Simulation summary

r2SCAN ΔSCF on r2SCAN+rVV10 geometries predicts that a surface O atom (bonded to H and 2 La; accepting an H bond from O; 0.2 Å above the adsorbate-free surface's top heavy atom) beside intact adsorbed MeOH on hydroxylated hexagonal La2O3(0001), with 10.0 OH per nm² (coverage 0.83 per nm²) (remark: its lab check passed, but had no case like this; one of several forms of this termination; the surface is metastable, as it has a lower form; the substrate's O line converged slowly; a bond of the surface opens; a little less sure, as it converged slowly) has a ΔBE(O 1s) vs. the substrate peak of 2.81 eV and a final-state (screening) contribution to the O 1s binding energy shift from the substrate line of 1.54 eV. HSE06 ΔSCF on r2SCAN+rVV10 geometries gives an O atom (bonded to C and Al, and to Hf of the surface) of intact adsorbed AlMe2(OiPr) on fluorinated monoclinic HfO<sub>2</sub>(-111) with a surface F density of 18.3 × 10¹⁴ cm⁻² (coverage 0.76 × 10¹⁴ cm⁻²) (remark: not checked against measurements; the surface is metastable, as it has a lower form; a bond of the surface opens) an O 1s BE shift (ref. O bound to C and Al in DMAI vapor) of 2.57 eV. r2SCAN ΔSCF on HSE06 geometries gives an O atom (bonded to 3 Hf at 2.04 to 2.18 Å; 2.2 Å from the defect's centre; 2.9 Å into the amorphous HfO2 from the SiO2/HfO2 interface nearest the channel's upper face) at an O vacancy (charge +2; 1.1 Å into the amorphous HfO2 from the SiO2/HfO2 interface nearest the channel's upper face) in a stack of HfO<sub>2</sub> on SiO<sub>2</sub>/Si(001) (remark: atoms' shifts narrowly missed their lab check; one small model of the interface; includes a wider rearrangement of the stack; a final state kept from drawing electrons into an empty level) a change in the same atom's O 1s binding energy on introducing the defect of 0.76 eV. LAK ΔSCF on r2SCAN geometries predicts that an O atom (neighbours Ga at 1.83 Å (which has 4 O), Ga at 1.86 Å (4 O), Ga at 1.96 Å (6 O); 3.93 Å from the defect) at an O vacancy with one H 2.4 Å away (charge -1; as H on metal; the missing O was bonded to 4 Ga; the metals nearest to the vacant site are Ga at 1.2 Å, Ga at 1.5 Å, Ga at 3.2 Å, Ga at 3.4 Å and Ga at 3.4 Å) in a-Ga<sub>2</sub>O<sub>3</sub> (remark: not checked against measurements; a learned potential made the glass; metals trap two of the electrons; without the cell's charged background, about 0.2 eV higher per unit of positive charge) has an O 1s chemical shift in binding energy, referenced to the average of all O sites in the defect-free film of -0.57 eV. HSE06 ΔSCF on r2SCAN geometries gives an O atom (neighbours Zn at 1.93 Å (which has 4 O), In at 2.14 Å (5 O), In at 2.16 Å (6 O), In at 2.47 Å (5 O); 2.23 Å from the defect) at an O vacancy holding one H (charge -1; as H on metal; the missing O was bonded to 3 In and 1 Zn; nearest metals In at 1.8 Å, In at 2.1 Å, Zn at 2.2 Å, In at 2.3 Å and Ga at 3.2 Å) in amorphous In-Ga-Zn-O (In:Ga:Zn = 2:1:1) (remark: not checked against measurements; a learned potential made the glass; it may ionize in a larger cell; metals trap two of the electrons, and in HSE06 such forms are almost never as stable as charge +1; without the cell's charged background, about 0.2 eV higher per unit of positive charge) an O 1s chemical shift in binding energy, referenced to the average of all O sites in the defect-free film of -0.77 eV. LAK ΔSCF on r2SCAN geometries predicts that an O atom (bonded to 1 Si at 1.57 Å and 1 Mg at 1.84 Å with an angle of 123°; bonded to the added Mg; 4.6 Å into the amorphous SiO2 from the electrode's outer plane) at Mg on Si's site (3.2 Å into the amorphous SiO2 from the electrode's outer plane) in a stack of Mo(110)/a-SiO<sub>2</sub>/Mo(110) stack with 1.8 extra O atoms per nm² (remark: atoms' shifts narrowly missed their lab check; one small model of the interface; the stack has a lower, rebuilt form; includes a wider rearrangement of the stack) has a change in the same atom's O 1s binding energy on introducing the defect of -1.50 eV. LAK ΔSCF on r2SCAN geometries gives an O atom (neighbours Ga at 1.81 Å (which has 4 O), In at 2.15 Å (6 O), In at 2.17 Å (4 O); 2.85 Å from the defect) at an O vacancy holding one H (charge -1; as H on metal; the missing O was bonded to 2 In, 1 Ga and 1 Zn; nearest metals Ga at 2.1 Å, In at 2.1 Å, Zn at 2.5 Å, In at 2.5 Å and In at 3.6 Å) in amorphous In-Ga-Zn-O (In:Ga:Zn = 3:2:1) (remark: not checked against measurements; a learned potential made the glass; metals trap two of the electrons, and in HSE06 such forms are almost never as stable as charge +1; includes a lasting rearrangement of the glass; without the cell's charged background, about 0.2 eV higher per unit of positive charge) an O 1s chemical shift in binding energy, referenced to the average of all O sites in the defect-free film of -0.55 eV. HSE06 ΔSCF on r2SCAN geometries predicts that a Hf–Ga defect pair (Hf<sub>In</sub>–Ga<sub>In</sub>) in bixbyite In<sub>2</sub>O<sub>3</sub> (space group Ia-3) (charge +1, on the In site with 6 O at 2.18 Å and the In site with 6 O at 2.13 to 2.23 Å, atom: O with 1 Hf at 2.06 Å, 1 Ga at 2.13 Å and 2 In at 2.28 to 2.29 Å, 2.1 Å from the defect) (remark: such values missed their lab check) has a ΔE<sub>B</sub>(O 1s) relative to the perfect crystal of 0.41 eV. all-electron r2SCAN ΔSCF on r2SCAN+rVV10 geometries gives an O atom (bonded to C) of gaseous acetic acid (AcOH) (isolated molecule) an O 1s BE shift from O with 2 bonded H neighbors in H<sub>2</sub>O vapor of -1.73 eV. LAK ΔSCF on r2SCAN geometries predicts that a hydroxyl's O at interstitial H (charge -1; with two electrons trapped on metals) in amorphous In-Ga-Zn-O (In:Ga:Zn = 3:1:2) (remark: a learned potential made the glass; without the cell's charged background, about 0.2 eV higher per unit of positive charge; most sites may ionize in a larger cell; some sites aren't minima in HSE06; some sites include a lasting rearrangement of the glass; most sites are probably less stable than at charge +1) has an O 1s BE shift vs. the defect-free film's O mean (average of 28 sites) of 1.41 eV, an O 1s core-level shift (CLS) from the mean O 1s BE of the defect-free film, minimum across 28 sites of 0.48 eV, an O 1s core-level shift (CLS) from the mean O 1s BE of the defect-free film, maximum across 28 sites of 2.48 eV, a site-averaged oxygen 1s core-electron binding energy shift (ΔCEBE) for the 8 sites bonded to 2 indium and 1 zinc atoms, relative to the oxygen mean in the defect-free film of 1.52 eV, a site-averaged oxygen 1s core-electron binding energy shift (ΔCEBE) for the 5 sites bonded to 1 indium and 1 gallium atoms, relative to the oxygen mean in the defect-free film of 1.58 eV and an O 1s core-level shift (CLS) averaged over the 3 sites with 1 In, 1 Ga and 1 Zn as bonded neighbours, referenced to the mean O binding energy in the defect-free film of 2.03 eV. PBEsol ΔSCF on r2SCAN geometries gives a Zn–Hf defect pair (Zn<sub>Al</sub>–Hf<sub>Al</sub>) in sapphire (Al<sub>2</sub>O<sub>3</sub>) (charge 0, atom: O with 2 Al at 1.84 Å, 1 Hf at 2.05 Å and 1 Zn at 2.31 Å, 2.0 Å from the defect) (remark: such values missed their lab check) a ΔE<sub>B</sub>(O 1s) relative to the perfect crystal of -0.40 eV. r2SCAN ΔSCF on r2SCAN+rVV10 geometries gives an O atom (in CH3O3S; bonded to S; accepting an H bond from O; one of 2 alike) of the adsorbed product of the step OH* + MeSO3H → O3SMe* + H2O on hydroxylated rutile SnO<sub>2</sub>(110) with 4.7 terminal and 4.7 bridging OH per nm² (coverage 0.78 × 10¹⁴ cm⁻²) (remark: not checked against measurements; the product may have lower forms) a ΔBE(O 1s) relative to gas-phase MeSO3H (O bonded to S) of -1.41 eV, an initial-state part of the O 1s shift (relative to O bonded to S in gaseous MeSO3H) of -0.13 eV and a final-state (screening) part of the O 1s shift (relative to O bonded to S in gaseous MeSO3H) of -1.28 eV.